Calculated properties

ωB97M-V//r2SCAN+rVV10 predicts that an inhibitor layer of (diethylamino)trimethylsilane (bound by SiMe3(NEt2) + H* → SiC3H9* + C4H11N) on methylated amorphous SiO2 as a model for SiOCH, with 2.8 Si–CH3 nm⁻² and 1.4 OH nm⁻² (1.45 nm² cell) (remark: r2SCAN+rVV10 missed its lab check on layers' densities and losses; another form might fill its gaps; one patch of a glass that a learned potential made; the slab may have a lower form) has a saturation coverage, until sites run out or further molecules gain over 0.5 eV less than the first of 0.7 molecules per nm².